First-principles data

DFT-PBEsol predicts that the (111) face of Ni (14.0 Å slab) has a surface formation energy of 2.3 J m-2. In experiments on Ni (Fm-3m), the mean surface energy is 2.3 J/m².

DFT-r2SCAN gives the (100) surface of NiZnAs2Te2 in Pmn21 (4.3 Å film) (remark: doubtful: it includes the strain energy of another functional's geometry) a surface formation energy of 0.3 J m-2.

BLYP gives the (010) face of orthorhombic NiSi in Pmmn (4.9 Å slab) a surface formation energy of 1.0 J m-2.

DFT-PBE gives the (110) face of CsCl-type CoFe (10.0 Å slab) a surface formation energy of 2.3 J m-2.

PET-OMAD-S (machine-learned potential) gives the (010) surface of PtPdGe2 in Pmc21 (18.5 Å film) a surface formation energy of 1.7 J m-2.

PBE+D3(BJ) gives the (112̄0) face of trigonal ordered In₀.₅Ga₀.₅N in P3m1 (10.1 Å slab) (remark: doubtful: it includes the strain energy of another functional's geometry) a surface formation energy of 1.6 J m-2.

DFT-PBEsol gives the (100) face of orthorhombic FeAlF₅ in Immm (3.6 Å slab) a surface formation energy of 0.5 J m-2.

DFT-PBE predicts that the (112̄0) face of rhombohedral MgScGaO₄ in R3m (6.7 Å slab) has a surface formation energy of 1.1 J m-2.

DFT (LDA) predicts that the (110) face of monoclinic NaHS in P2₁/m (8.7 Å slab) has a surface formation energy of 0.2 J m-2.

SevenNet-l3i5 (machine-learned potential) predicts that the (112̄0) face of anti-CdI2-type Ti₂O (4.5 Å slab) has a surface formation energy of 1.3 J m-2.

SevenNet-0 (machine-learned potential) predicts that the (110) face of cubic MnZn in Pm3̄m (12.5 Å slab) has a surface formation energy of 1.1 J m-2.

DFT-r2SCAN predicts that the (010) surface of Hf2TiCN2 in Imm2 (6.8 Å film) (remark: doubtful: it includes the strain energy of another functional's geometry) has a surface formation energy of 1.7 J m-2.

PET-OMAD-S (machine-learned potential) gives the (112̄0) face of ferroelectric LiNbO₃ in R3c (7.7 Å slab) a surface formation energy of 1.2 J m-2.

DFT-PBE gives the (010) face of monoclinic GeSiN₂O in Cm (9.0 Å slab) a surface formation energy of 1.7 J m-2.

DFT-PBE gives the (110) face of cubic NbO in Pm3̄m (6.9 Å slab) (remark: doubtful: it includes the strain energy of another functional's geometry) a surface formation energy of 2.5 J m-2.

DFT-PBEsol gives the (100) face of monoclinic RhCo in C2/m (12.5 Å slab) a surface formation energy of 2.4 J m-2.

rVV10+SOC gives the (100) face of D022 NbAl₃ in I4/mmm (3.8 Å slab) (remark: doubtful: it includes the strain energy of another functional's geometry) a surface formation energy of 2.1 J m-2.

WC gives the (100) surface of TiMo5 in P2/m (11.0 Å film) (remark: doubtful: it includes the strain energy of another functional's geometry) a surface formation energy of 3.6 J m-2.

DFT-PBE gives the (001) face of orthorhombic TiO₂ in Pnma (9.1 Å slab) a surface formation energy of 0.7 J m-2. As measured, TiO2 (rutile, P42/mnm) has a mean surface energy of 2.2 J/m² (anhydrous surface).

DFT-PBE gives the (010) face of orthorhombic TaNb₂WO₈ in Cmm2 (7.0 Å slab) (remark: doubtful: it includes the strain energy of another functional's geometry) a surface formation energy of 1.0 J m-2.

MACE-MPA-0 (machine-learned potential) gives the (010) face of orthorhombic ordered Hf₀.₅Zr₀.₅O₂ in Pmmn (7.2 Å slab) a surface formation energy of 0.9 J m-2.

MEAM (force field) gives the (101̄0) face of hexagonal CaMg₂ in P6₃/mmc (10.8 Å slab) a surface formation energy of 0.7 J m-2.

WC predicts that the (112̄0) face of trigonal Cd₂ZnSeTe₂ in P3m1 (6.6 Å slab) (remark: doubtful: it includes the strain energy of another functional's geometry) has a surface formation energy of 0.4 J m-2.

DFT-PBE gives the (100) face of orthorhombic Fe₃Co₂Pd in Cmmm (4.0 Å slab) a surface formation energy of 1.9 J m-2.

DFT-PBEsol predicts that the (010) face of monoclinic ordered TiSi₀.₅Ge₀.₅ in C2/m (3.6 Å slab) has a surface formation energy of 1.8 J m-2.

optB88-vdW predicts that the (100) face of monoclinic Ti₅C₂N₃ in C2/m (10.1 Å slab) (remark: doubtful: it includes the strain energy of another functional's geometry) has a surface formation energy of 2.2 J m-2.

PW91 predicts that the (001) face of TiN (8.5 Å slab) (remark: doubtful: it includes the strain energy of another functional's geometry) has a surface formation energy of 1.3 J m-2.

optB88-vdW gives the (100) face of orthorhombic ordered PtGe₀.₅Si₀.₅ in Pmn2₁ (5.5 Å slab) (remark: doubtful: it includes the strain energy of another functional's geometry) a surface formation energy of 1.4 J m-2.

DFT-PBEsol predicts that the (112̄0) face of rhombohedral AlBN₂ in R3m (8.5 Å slab) has a surface formation energy of 1.3 J m-2.

DFT-r2SCAN predicts that the (100) surface of HfTiO4 in Pmma (7.8 Å film) has a surface formation energy of 1.0 J m-2.

SevenNet-l3i5 (machine-learned potential) predicts that the (100) face of monoclinic MgZn₂O₃ in C2/m (13.4 Å slab) has a surface formation energy of 1.6 J m-2.

DFT-r2SCAN predicts that the (110) face of tetragonal ordered Sc₀.₈Al₀.₂N in I4/mmm (4.4 Å slab) (remark: doubtful: it includes the strain energy of another functional's geometry) has a surface formation energy of 1.2 J m-2.